Simulation summary

compound	space group	case	method	result
Cr<sub>2</sub>OSeBr<sub>2</sub>	Pmm2, orthorhombic	-	rev-vdW-DF2	density 4.816 g/cm³; mean distance to the nearest neighbour 2.315 Å; lattice constant a 3.373 Å; lattice constant b 4.795 Å; lattice constant c 7.649 Å; mean distance from the Se site to its 4 nearest neighbours 2.438 Å
NaTlF<sub>4</sub>	R-3m, rhombohedral	-	LDA	density 6.591 g/cm³; mean distance to the nearest neighbour 2.196 Å; lattice constant a 3.880 Å; lattice constant c 17.59 Å; mean distance from the Tl site to its 8 nearest neighbours 2.256 Å
ErAuH2F2	R3m	-	PBE+D3(BJ)	density 7.629 g/cm³; mean distance to the nearest neighbour 2.065 Å; lattice constant a 3.462 Å; lattice constant c 25.42 Å; mean distance from the Er site to its 7 nearest neighbours 2.144 Å
WMoSe<sub>6</sub>	P4/mmm, tetragonal	-	PBE	density 5.176 g/cm³; mean distance to the nearest neighbour 2.467 Å; lattice constant a 6.994 Å; lattice constant c 4.942 Å; mean distance from the Se site to its 2 nearest neighbours 2.472 Å
2H-GaAgO<sub>2</sub>	-	-	PBE	density 6.951 g/cm³; mean distance to the nearest neighbour 2.049 Å; lattice constant a 3.039 Å; lattice constant c 12.52 Å; mean distance from the Ga site to its 6 nearest neighbours 2.026 Å
CaMgW<sub>2</sub>S<sub>8</sub>	I-4, tetragonal	-	PBEsol	density 4.271 g/cm³; mean distance to the nearest neighbour 2.294 Å; lattice constant a 5.954 Å; lattice constant c 15.11 Å; mean distance from the S site to its first shell of neighbours 2.201 Å
Zr<sub>3</sub>SiO<sub>8</sub>	P-43m, cubic	+1.2% uniaxial strain along [110]	r2SCAN	density 5.578 g/cm³; mean distance to the nearest neighbour 1.903 Å; shortest distance from Zr to its first shell of neighbours 2.064 Å; longest distance from Zr to its first shell of neighbours 2.081 Å; mean transverse strain -0.396 %
Ti2S3Se	P3m1	-	rev-vdW-DF2	density 3.763 g/cm³; mean distance to the nearest neighbour 2.441 Å; lattice constant a 3.417 Å; lattice constant c 11.82 Å; mean distance from the Ti site to its 6 nearest neighbours 2.455 Å
Sn<sub>2</sub>Mo<sub>2</sub>S<sub>3</sub>Te<sub>5</sub>	Pm, monoclinic	-	r2SCAN+D3(BJ)	density 6.121 g/cm³; mean distance to the nearest neighbour 2.614 Å; lattice constant a 5.565 Å; lattice constant b 3.473 Å; lattice constant c 16.52 Å; β of the conventional cell 98.62 °
ZnAsS	Pnma, orthorhombic	-	r2SCAN	density 4.217 g/cm³; mean distance to the nearest neighbour 2.322 Å; lattice constant a 12.35 Å; lattice constant b 3.682 Å; lattice constant c 5.970 Å; mean distance from the As site to its 4 nearest neighbours 2.587 Å
Sn2CGe	Pm	-	PBEsol	density 6.949 g/cm³; mean distance to the nearest neighbour 2.213 Å; lattice constant a 6.337 Å; lattice constant b 2.786 Å; lattice constant c 8.838 Å; β of the conventional cell 99.49 °
CoAgSn<sub>2</sub>	Pmn2<sub>1</sub>, orthorhombic	-	PBE	density 8.389 g/cm³; mean distance to the nearest neighbour 2.648 Å; lattice constant a 3.330 Å; lattice constant b 6.872 Å; lattice constant c 6.994 Å; mean distance from the Sn site to its first shell of neighbours 2.584 Å
WNbSe2Te2	P3m1	-	rev-vdW-DF2	density 8.085 g/cm³; mean distance to the nearest neighbour 2.659 Å; lattice constant a 3.488 Å; lattice constant c 26.90 Å; mean distance from the Nb site to its 6 nearest neighbours 2.656 Å
EuNi<sub>2</sub>GaSi	I4mm, tetragonal	-	PBE	density 7.296 g/cm³; mean distance to the nearest neighbour 2.491 Å; lattice constant a 4.094 Å; lattice constant c 9.970 Å; mean distance from the Eu site to its 22 nearest neighbours 3.409 Å
Rb<sub>2</sub>DyCuCl<sub>6</sub>	Fm-3m, cubic	-	PBEsol	density 3.854 g/cm³; mean distance to the nearest neighbour 2.706 Å; lattice constant a 10.17 Å; mean distance from the Rb site to its 12 nearest neighbours 3.595 Å
NbCo<sub>2</sub>Ti	P4/mmm, tetragonal	-	PBE	density 7.953 g/cm³; mean distance to the nearest neighbour 2.552 Å; lattice constant a 2.846 Å; lattice constant c 6.667 Å; mean distance from the Ti site to its 8 nearest neighbours 2.486 Å